Computed values

DFT-r2SCAN run on Ba2Pd in R-3m finished: ω_log (r2SCAN) = 6.1 meV, λ⟨ω²⟩ (r2SCAN) = 7 meV²
DFT-HSE06 run on SbOCl in #14 finished: computed Eg = 3.61 eV